CuBSeS in Cc, S monovacancy, in the growth limit that most favours this defect / r2SCAN with HSE06 band edges / defect formation energy with E<sub>F</sub> halfway between the VBM and CBM 2.41 eV
low quartz (SiO<sub>2</sub>), C-on-Si substitution / r2SCAN with HSE06 band edges / PL FWHM (300 K, electron capture, initial charge +1) 1.06 eV
4H-SiC, As-on-Si substitution adjacent to N in an interstitial position / HSE06 (remark: N_i can rearrange into a lower defect) / binding energy E<sub>b</sub> for Fermi energy at the valence band edge (positive means attraction) -0.71 eV / binding energy E<sub>b</sub> for Fermi energy at mid-gap (positive means attraction) 0.12 eV / binding energy E<sub>b</sub> for Fermi energy at the conduction band edge (positive means attraction) 0.52 eV / binding energy E<sub>b</sub> for neutral defects (positive means attraction) 1.61 eV
GaSiSe<sub>3</sub> in P-31m / r2SCAN+rVV10 / enthalpy of formation -0.52 eV atom⁻¹